r²SCAN+rVV10 run on α-cristobalite SiO2(101) with 4.9 single silanols per nm², band of the rock of CH3 bonded to N (mixed with the antisymmetric N-C stretch of CH3 bonded to N; bend of OH bonded to Si; the 3rd highest in wavenumber of 3 such; one mode per cell) at the reacting site before the step O-Mo(NMe2)3* → O-MoH(NMe2)2* + MeN=CH2 (earlier: Mo(NMe2)4 binds at O-H and loses NMe2 as HNMe2), 1.6 nm² cell (remark: not checked against measurements) finished: infrared intensity per cell for polarization perpendicular to the surface = 2.4 km/mol